Computed values

Compound & Symmetry & Functional & Magnetic moment [μB per atom] \\
\hline
Zr$_7$MoN$_8$ & Fm$\bar{3}$m & r2SCAN+rVV10 & 0.00 \\